DFT results

formula & case & method & remark & result \\
\hline
free-standing (100) slab of monoclinic (P21/c) HfO$_{2}$ with 6 cation layers & with 1 × (O replaced by 2 Cl) on each face per 27 Å² cell & r²SCAN+rVV10 & not checked against measurements & avg. bond length (cation layer no. 1 from the surface, top/bottom avg.) 2.165 angstrom; avg. bond length (cation layer no. 2 from the surface, top/bottom avg.) 2.125 angstrom; avg. bond length (cation layer no. 3 from the surface, top/bottom avg.) 2.128 angstrom \\
a free-standing (-111) film of 5 cation layers cut from monoclinic (P21/c) ZrO2 & with 1 × (O replaced by 2 F) on each face per 44 Å² cell & r²SCAN+rVV10 & not checked against measurements & avg. bond length (cation layer no. 1 from the surface, top/bottom avg.) 2.135 angstrom; avg. bond length (cation layer no. 2 from the surface, top/bottom avg.) 2.145 angstrom; avg. bond length (cation layer no. 3 from the surface, top/bottom avg.) 2.143 angstrom \\
a free-standing (100) film of 3 cation layers cut from anatase (I41/amd) TiO2 & bare & r²SCAN+rVV10 & not checked against measurements; it may have no barrier to the lower form; only metastable & avg. bond length (cation layer no. 1 from the surface, top/bottom avg.) 1.878 angstrom; avg. bond length (cation layer no. 2 from the surface, top/bottom avg.) 1.922 angstrom \\
freestanding Hf$_{0.5}$Zr$_{0.5}$O$_{2}$ membrane with (112) faces and 8 cation layers, derived from the tetragonal P42/nmc polymorph & indexed on a 3.6 × 3.6 × 5.2 Å cell, Hf and Zr in alternate planes, with 2 × (O replaced by 2 F) on each face per 37 Å² cell & r²SCAN+rVV10 & not checked against measurements & avg. bond length (cation layer no. 1 from the surface, top/bottom avg.) 2.021 angstrom; avg. bond length (cation layer no. 2 from the surface, top/bottom avg.) 2.134 angstrom; avg. bond length (cation layer no. 3 from the surface, top/bottom avg.) 2.124 angstrom; avg. bond length (cation layer no. 4 from the surface, top/bottom avg.) 2.130 angstrom \\
a free-standing (0001) film of 6 cation layers cut from wurtzite (P63mc) AlN & 2×2 cell, with 3 × (F⁻ added on the positive face and H⁺ added on the negative face) per 33 Å² cell & r²SCAN+rVV10 & not checked against measurements & average bond length in cation layer 1 from the positive polar surface 1.855 angstrom; average bond length in cation layer 2 from the positive polar surface 1.892 angstrom; average bond length in cation layer 3 from the positive polar surface 1.890 angstrom; average bond length in cation layer 4 from the positive polar surface 1.890 angstrom; average bond length in cation layer 5 from the positive polar surface 1.890 angstrom; average bond length in cation layer 6 from the positive polar surface 1.876 angstrom \\